First-principles data

compound, symmetry, case, functional, remark, result, expt.
SnAg2In, Fm-3m, at 12 GPa, PET-MAD-S 1.6 (machine-learned potential), -, average volume per atom 18.5 Å³/atom, -
barium monoferrite (BaFe2S4), -, +1% uniaxial deformation along [100], DFT-LDA, -, magnetic moment 0.00 μB per atom, -
HfSn2GeO8, Cmm2, +3% uniaxial strain along [100], MACE-MPA-0 (machine-learned potential), -, average volume per atom 12.1 Å³/atom, -
HTaO3, R-3c, -, r2SCAN meta-GGA, -, average volume per atom 8.9 Å³/atom, -
CdZnF4, Cmmm, -, DFT (PBEsol), -, static dielectric constant κ 7.8, -
NbWSe2Te2, P3m1, (0001)-plane biaxial strain: -1.5%, DFT-LDA, -, calculated E_gap 0.00 eV, -
CdHgS2, P3m1, +0.8% biaxial strain in the (10-10) plane, HSE06@PBE, -, calculated direct band gap 1.091 eV, -
Fe2PtNi, Pmmm, -, r2SCAN meta-GGA, -, magnetic moment 1.77 μB per atom, -
GeBi2Sb2Se7, P3m1, -, rVV10, -, average volume per atom 28.2 Å³/atom, -
SnPtSe4, -, two-dimensional crystal, DFT (PBEsol), -, lattice constant a 3.757 Å; b 6.492 Å; average nearest-neighbor distance 2.539 Å; vertical distance between the top and bottom atoms 3.001 Å; shortest Sn nearest-neighbour distance 2.687 Å; maximum first-shell bond length around tin 2.703 Å, -
SnHfO3, R-3, (0001)-plane biaxial strain: +3%, r2SCAN+rVV10, -, electron band mass 1.01 mₑ, -
SnSi, F-43m, (111)-plane biaxial strain: -4.5%, GFN1-xTB (tight binding), without LO-TO splitting, ω_max(Γ) 376 cm⁻¹, -
SbI3, -, "two-dimensional crystal, strained +0.8% along both in-plane axes", PET-OMat-S (machine-learned potential), -, energy relative to the unstrained structure 0.393 meV atom⁻¹; mean normal membrane stress (tension positive) 0.121 N/m, -
Sc2In2Al3N7, R3m, (0001)-plane biaxial strain: -1.5%, DFT (PBEsol), -, electron band mass 0.50 mₑ, -
rutile ZnF2, P42/mnm, +1.6% uniaxial strain along [100], HSE06@PBE, -, calculated direct band gap 6.105 eV, unstrained ZnF2 (P42/mnm): band gap 7.0 eV
BaSrZr2O6, Pmm2, (001)-plane biaxial strain: +0.75%, r2SCAN meta-GGA, -, electron band mass 0.54 mₑ, -
β-tridymite SiO2, -, "[0001] axis strained by +1.6%, remaining dimensions unchanged", PBE+D3(BJ), -, calculated E_gap 5.30 eV, unstrained SiO2 (phase not stated): band gap 9.1 eV (298 K)
In2GaAs3, I-4m2, on the lattice of In2GaSb3, DFT (PBEsol), -, lowest zone-centre optic mode frequency (negative when imaginary) 50.03 cm⁻¹, -
Ge2STe, P4/mmm, pressure: 6 GPa, DFT (PBE), -, lattice constant a 3.944 Å; lattice constant c 5.583 Å; ρ 5.829 g/cm³; average nearest-neighbor distance 2.789 Å; shortest Te nearest-neighbour distance 2.789 Å; maximum first-shell bond length around tellurium 2.792 Å, -
CoAg2Al5, P-3m1, -, vdW-DF-cx, -, magnetic moment 0.07 μB per atom, -
RuTa2NbO8, Cmmm, -, DFT (PBE), -, average volume per atom 11.7 Å³/atom, -
Sn5Ge3O8, Cm, -, r2SCAN meta-GGA, doubtful, harmonic average of the effective mass of holes over crystal directions 3.834 mₑ, -
W2MoSi6, C222, -, PBE0, -, calculated E_gap 1.02 eV, -
Zr2Sn3O10, Cmmm, -, r2SCAN meta-GGA, -, formation energy per atom -2.58 eV per atom, -